Computed values

Calculations on a sheet of NbS2 (on the lattice of VS2) with GGA-PBEsol yield a wavenumber of the lowest-lying optical phonon at the Brillouin zone centre (negative if imaginary) of 226.2 1/cm.
Calculations on rhombohedral Ir-Pt compound IrPt (R-3m) (under biaxial strain of +3% in the (10-10) plane) with r²SCAN yield a wavenumber of the lowest-lying optical phonon at the Brillouin zone centre (negative if imaginary) of 93.59 1/cm.